{"formula": "diamond (C)", "case": "point defect Cu_C, charge -2, spin 1/2, about Cs symmetry, nucleus: C with 4 C at 1.49 to 1.56 Å, 2.6 Å from the atom with the most spin, mean of 3 alike", "xc": "HSE06 hybrid DFT", "¹³C isotropic hyperfine parameter a_iso [MHz]": -14.6, "dipolar part of the ¹³C hyperfine interaction, (A∥ − A_iso)/2 [MHz]": 0.60, "net spin within the atom's Voronoi cell [electrons]": -0.003, "s-orbital spin population in the atom's PAW sphere [electrons]": -0.002, "integrated p spin density inside the atomic PAW sphere [electrons]": -0.009}
{"formula": "4H-CSi", "case": "point defect V_Si, 4H polytype, charge -2, spin 1, on the quasi-cubic site of Si, about Cs symmetry, nucleus: C with 4 Si at 1.87 to 1.91 Å, 2.95 Å from the atom with the most spin, mean of 2 alike", "xc": "DD-PBE0 on HSE06 geometries", "remark": "not fully relaxed", "¹³C isotropic hyperfine parameter a_iso [MHz]": 9.24, "dipolar part of the ¹³C hyperfine interaction, (A∥ − A_iso)/2 [MHz]": 1.82, "net spin within the atom's Voronoi cell [electrons]": 0.033}